DFT results

[r2SCAN+rVV10] Sn5AsTe4 (space group I4, #79): reflectance (450 nm) = 70 %, reflectance (550 nm) = 74 %, reflectance (633 nm) = 76 %, reflectance (650 nm) = 76 %
[r2SCAN+rVV10] Y5In2Te2 (space group Cmce, #64): mean Bader basin volume (Y) = 18.9 Å³, mean Bader basin volume (In) = 38.1 Å³, mean Bader basin volume (Te) = 41.7 Å³
[r2SCAN meta-GGA] ScHfN2 (space group P4/mmm): absorption of a small sphere in water (400 to 700 nm) = 46 μm²/μm³, absorption of a small sphere in water (700 to 1350 nm) = 2.3 μm²/μm³
[r2SCAN meta-GGA] VAu7 (space group Fm-3m, #225): absorption of a small sphere in water (400 to 700 nm) = 24 μm²/μm³, absorption of a small sphere in water (700 to 1350 nm) = 2.6 μm²/μm³
[HSE06 hybrid DFT] Rb2TeS2 (space group Cmc21, #36): calculated least direct gap = 1.99 eV, calculated band gap with spin-orbit coupling = 1.90 eV, calculated least direct gap with spin-orbit coupling = 1.95 eV
[r2SCAN meta-GGA] ordered Hf0.5Zr1.5N (space group P-3m1, #164): states at the Fermi level per eV per atom of its element (Hf 5d) = 0.87, states at the Fermi level per eV per atom of its element (Zr 4d) = 0.84, states at the Fermi level per eV per atom of its element (N 2p) = 0.12
[r2SCAN+rVV10] Cs3Sb2I9 (space group P-3m1): energy of formation = -1.03 eV per atom
[r2SCAN meta-GGA] Ca4Au10In3 (space group Cmce): permittivity at 633 nm (ε1) = -17, permittivity at 633 nm (ε2) = 17
[r2SCAN meta-GGA] TiCuGa (space group P63/mmc, #194): colour CIELAB (L*) = 75, colour CIELAB (a*) = 1, colour CIELAB (b*) = 5, colour CIELAB (C*) = 5
[r2SCAN meta-GGA] La3AgZn8 (space group R3m, #160): resistivity times mean free path along worst axis = 25.0 ×10⁻¹⁶ Ω m²
[r2SCAN meta-GGA] HfNiZn11 (space group C2/m, #12): energy of formation = -0.16 eV per atom
[r2SCAN meta-GGA] Ba2AuGa3Al4 (space group P-4m2, #115): states at the Fermi level = 0.39 per eV per atom
[r2SCAN meta-GGA] Zr3Co2Au3 (space group P-62m, #189): quadrupole coupling size (Co) = 76.1 MHz, highest NQR line (Co) = 16.3 MHz
[r2SCAN+U] Cs2RbUCl6 (space group Pmmn, #59): energy above hull = 29 meV/atom, density = 3.24 g/cm³
[r2SCAN meta-GGA] LaCuGa4 (space group Cmcm): quadrupole coupling size (Cu) = 2.65 MHz, highest NQR line (Cu) = 1.36 MHz
[r2SCAN meta-GGA] La12Ni5In (space group Immm): resistivity times mean free path along worst axis = 32.6 ×10⁻¹⁶ Ω m²
[r2SCAN+rVV10] ordered K1.5Li0.5PuSe3 (space group C2/m, #12): effective density of valence states at 300 K = 5.5e+20 per cm³, distance to the next valence band of its spin = 0.00 eV, distance to the valence top of the other spin = 0.58 eV
[r2SCAN shifted to the HSE06 gap] SrZn2P2 (space group I4/mmm): refractive index at long wavelengths = 3.15, electronic permittivity = 9.91, refractive index at 589 nm = 3.51, birefringence at long wavelengths = 0.068, birefringence at 589 nm = 0.295, onset of direct absorption at 1 per μm = 1.54 eV
[r2SCAN meta-GGA] MoGa4 (space group Im-3m): reflectance (450 nm) = 44 %, reflectance (550 nm) = 47 %, reflectance (633 nm) = 43 %, reflectance (650 nm) = 43 %
[r2SCAN meta-GGA] SrMnRhGe2 (space group I-4m2): energy of formation = -0.63 eV per atom
[r2SCAN meta-GGA] La3Zn2Ge4 (space group C2/m, #12): electrons per atom (filled shells, La 5d) = 2.3, band centre from the Fermi level (filled shells, La 5d) = -2.10 eV, electrons per atom (filled shells, La 4f) = 0.1, band centre from the Fermi level (filled shells, La 4f) = -1.87 eV, electrons per atom (filled shells, Zn 3d) = 9.9, band centre from the Fermi level (filled shells, Zn 3d) = -7.85 eV
[r2SCAN meta-GGA] Ba2RhAg (space group Amm2, #38): states at the Fermi level per eV per atom of its element (Ba 5d) = 0.14, states at the Fermi level per eV per atom of its element (Rh 4d) = 0.20, states at the Fermi level per eV per atom of its element (Ag 4d) = 0.018
[r2SCAN meta-GGA] Pd4Ge (space group Cmmm, #65): mean Bader basin volume (Pd) = 16.7 Å³, mean Bader basin volume (Ge) = 12.2 Å³
[r2SCAN+rVV10] C9H14O3 (space group P-1): energy above hull = 132 meV/atom, cohesive energy = 4.59 eV/atom, density = 1.27 g/cm³